First-principles data

Formula, Space group, Case, Functional, Remark, Result
bare Ru(0001), -, "band of the symmetric C-H stretch of CH2 bonded to C and Zn (one mode per cell) at the reacting site before the step ZnEt* → Zn* + Et* (earlier: ZnEt2 dissociates at its bond to Et), 1.0 nm² cell", r2SCAN+rVV10, not checked against measurements, "infrared intensity I⊥ (per cell, field perpendicular to the surface plane) 8.3 km/mol"
α-cristobalite SiO2(101) with 4.9 single silanols per nm², -, "band of the symmetric Ga-C stretch of CH3 bonded to Ga (one mode per cell) at the reacting site after the step Hf-O-H* + GaMe3 → Hf-O-GaMe2* + CH4 (earlier: HfCl4 binds at O-H and loses Cl as HCl, then H2O replaces the grafted group's Cl with OH, releasing HCl (three times)), 1.6 nm² cell", DFT (PBEsol), not checked against measurements; the product may have lower forms, "infrared intensity I⊥ (per cell, field perpendicular to the surface plane) 3.4 km/mol"
amorphous In-Ga-Zn oxide (In:Ga:Zn = 1:1:2), -, "O atom (bonded to 2 In and 2 Zn; 3.44 Å from the defect) at an O vacancy (charge +2; the missing O was bonded to 2 In and 1 Ga; nearest metals In at 2.3 Å, In at 2.3 Å, Ga at 3.2 Å, Ga at 3.3 Å and Ga at 3.3 Å)", LAK on r2SCAN geometries, such values missed their lab check; a learned potential made the glass; includes a lasting rearrangement of the glass, nuclear quadrupole coupling constant C_Q of ¹⁷O -2.27 MHz
[Hg(CH₂N₅)₂(H₂O)₂](aq), -, "distorted seesaw, singlet, ligand bound by 2 ring N; ligand, in any protonation state: 5-aminotetrazolate", B3LYP-D4/C-PCM with no outer waters, -, length of the bond between Hg and the ring N of the ligand 2.049 Å; r_min(Hg–O_water) 2.730 Å; maximum Hg–O(water) bond length 2.784 Å
monoclinic hafnium(IV) oxide, #14, "Mg_Hf–W_Hf pair, charge -1, spin 1/2, about C1 symmetry, nucleus: Mg with 7 O at 2.04 to 2.46 Å, part of the defect, 3.19 Å from the atom with the most spin", PBEsol on HSE06 geometries, -, e²qQ/h for ²⁵Mg 5.37 MHz; ∫(ρ↑ − ρ↓) dV over the atom's Voronoi cell 0.003 electrons
"fluorinated monoclinic ZrO2(-111), with 18.0 F per nm²", -, "reaction ZrH* + F* + H2(g) → ZrH2* + HF(g) at a top Zr atom (originally bonded to 6 F; already out on the surface, 6.4 Å from its lattice site), in a rebuilt form of the surface, 1.33 nm² cell", RPBE//r2SCAN+rVV10, "not checked against measurements; includes a rearrangement of the surface; the surface has many rebuilt forms, and lower ones may exist; the surface is metastable, as it has a lower form", ligand-uptake reaction energy 1.38 eV
surface-bound CH₃CH(CH₃)NC(CH₃)NC(CH₃)CH₃ on aluminum-terminated NiAl(100), -, -, optB88-vdW//rev-vdW-DF2, the same calculation in rev-vdW-DF2 missed its lab check, "E_ads (negative if bound) -3.70 eV; formation energy taking CH₄(g), NH₃(g) and H₂(g) as reference states 4.07 eV"
the reaction H2* + I* → HI* + H* on Si/Ti-terminated Ti5Si3(0001), -, -, rev-vdW-DF2, "this method missed its lab check; the program warned about an electronic state; the barrier may be too low, as DFT didn't follow the whole path", activation energy relative to the separately adsorbed reactants 2.69 eV
"Sb-doped InGaZnO₄ (R3m, 11.1% of Zn sites substituted, 1.4×10²¹ cm⁻³)", -, "crystalline, Ga and Zn in distinct layers, ordered neutral dopants, lattice constants fixed at pristine r2SCAN values, dopant site symmetry m, SOC neglected", LAK on r2SCAN geometries, "the same calculation in HSE06 missed its lab check; another form is close in energy, and other methods may prefer it", "increase in the optical gap ΔEg,opt (undoped host, rigid bands, equal electron density) 1.323 eV; optical effective mass of the undoped host in the rigid-band approximation at the same electron concentration 0.466 m_0; bare plasma energy for the same number of electrons in the rigid bands of the undoped host 2.01 eV"
gaseous Fe(acac)3⁻, -, anion of: tris(acetylacetonato)iron, ωB97M-V//ωB97X-D3(BJ), -, ground-state spin multiplicity (2S + 1) 5
Ni(111) (clean surface), -, "surface Ni atom (bonded to 9 Ni, and to C of the adsorbate; 0.1 Å above the adsorbate-free surface's top heavy atom; one of 4 alike) beside the adsorbed product of the step CoCp(CO)2 → Co(C5H5)(CO)* + CO*, coverage 1.20 × 10¹⁴ cm⁻²", r2SCAN ΔSCF on r2SCAN+rVV10 geometries, "its lab check passed, but had no case like this; its calibration, in a metal, may not carry over; the product may have lower forms; about the mean of a spin-split line", "Ni 2p3/2 binding energy (referenced to the Fermi level, calibrated to one measured line) 852.16 eV"
beta-gallium sesquioxide, #12, "Sr_Ga defect, charge +1, spin 1, on the Ga site with 6 O at a mean 2.00 Å, about Cs symmetry, nucleus: Ga with 4 O at 1.82 to 1.87 Å, 2.9 Å from the atom with the most spin, mean of 2 alike", r2SCAN on HSE06 geometries, "a lower, rearranged state exists; the isotropic part lacks core polarization; in a test radical the isotropic part was over 25% off the all-electron value", isotropic hf interaction constant a of ⁶⁹Ga -20.9 MHz; axial hyperfine coupling constant b of ⁶⁹Ga (with A∥ = a + 2b) -0.45 MHz